* B3 magnesium selenide, (110)-oriented surface, 10.5-Å-thick slab: HSE06@PBE conduction band minimum below the vacuum level 3.2 eV
* hexagonal lanthanum oxide, (0001)-oriented surface, 12.1-Å-thick slab: PBE+D3 conduction band minimum below the vacuum level 1.4 eV; vs lab value: La2O3 (P-3m1): electron affinity 1.9 eV
* SnGe (R-3m), (0001) surface, 14.4 Å film, hydrogen-capped: LDA conduction band minimum below the vacuum level 4.2 eV
* monoclinic Sb₄SSe₂Te₃ (Cm), two-dimensional structure, layer count 1: PBE+D3(BJ) (remark: doubtful) conduction band minimum below the vacuum level 4.2 eV
* B4 zinc oxide, (101̄0)-oriented surface, 5.6-Å-thick slab: GGA-PBE conduction band minimum below the vacuum level 4.5 eV; vs lab value: electron affinity 4.6 eV (single crystal, (10-10) face, sputtered and annealed, extrapolated to time zero after annealing, ARUPS)
* orthorhombic ScGaAlN₃ (Imm2), (010)-oriented surface, 8.8-Å-thick slab: GGA-PBE conduction band minimum below the vacuum level 2.6 eV
* HfSnS4 (P2/m), sheet, 1 layer: r²SCAN+D3(BJ) conduction band minimum below the vacuum level 6.2 eV
* monoclinic HfSSe (C2/m), two-dimensional structure, layer count 1: r²SCAN+D3(BJ) conduction band minimum below the vacuum level 5.1 eV
* trigonal Cu₂InGaO₄ (P3̄m1), (101̄0)-oriented surface, 10.9-Å-thick slab: rSCAN conduction band minimum below the vacuum level 4.5 eV
* CdS (P63mc), (10-10) surface, 10.9 Å film: TPSS conduction band minimum below the vacuum level 4.4 eV; vs lab value: CdS (wurtzite, P63mc): electron affinity 4.73 eV
* monoclinic AlGaAs₂ (Cm), (010)-oriented surface, 4.0-Å-thick slab: HSE06@PBE conduction band minimum below the vacuum level 3.4 eV
* trigonal Al₂NP (P3m1), (112̄0)-oriented surface, 5.2-Å-thick slab: GGA-PBEsol conduction band minimum below the vacuum level 4.0 eV
* trigonal B₃As₂Sb (P3m1), (112̄0)-oriented surface, 7.0-Å-thick slab: HSEsol conduction band minimum below the vacuum level 4.5 eV
* 1T-platinum diselenide (P3̄m1), two-dimensional structure, N = 2 layers: GGA-PBE conduction band minimum below the vacuum level 4.4 eV
* rhombohedral Na₂ClBr (R3̄m), (112̄0)-oriented surface, 15.9-Å-thick slab: HSE06@PBE conduction band minimum below the vacuum level 1.6 eV
* Sn₂S₃Se, Se_S (q = 0) defect (site 1 of 3) in a sheet, calculated in a cell of 36 atoms: GGA-PBEsol conduction band minimum below the vacuum level 5.3 eV